Calculated properties

According to r2SCAN, PbVAsO6 (P312) (remark: doubtful) has a conduction-band effective mass of 1.39 m₀.
At the GLLB-SC level, Pd3Ti2ZrGeSi2 (Cm, monoclinic) (remark: doubtful) shows a conduction-band effective mass of 0.76 m₀.
According to SG4, Pt3Zr2Se10 (C2/m, monoclinic) (remark: doubtful) has a conduction-band effective mass of 0.57 m₀.
According to r2SCAN, MgFr2F4 (I4/mmm, tetragonal) has a conduction-band effective mass of 0.37 m₀.
At the HSE06 level, a 2D sheet of InSrBF6 (P1, triclinic) (1L) shows a conduction-band effective mass of 0.64 m₀.
At the r2SCAN level, Ti2GeO6 (C2/c) shows a conduction-band effective mass of 1.78 m₀.
At the mTASK level, RhKRb2Cl6 (P-3m1, trigonal) (remark: doubtful) shows a conduction-band effective mass of 2.52 m₀.
According to mBJ, HgAg2SeI2 (Cmc21, orthorhombic) has a conduction-band effective mass of 0.36 m₀.
At the HSE06 level, HfZr2SnO8 (P-42m) shows a conduction-band effective mass of 1.10 m₀.
According to optPBE-vdW, Ag3AsS4 (I-42m) has a conduction-band effective mass of 0.12 m₀.
At the WC level, Lu2SbPO8 (P-42m, tetragonal) shows a conduction-band effective mass of 0.60 m₀.
At the r2SCAN level, Zn2SrK2Se3S (Cm, monoclinic) shows a conduction-band effective mass of 0.28 m₀.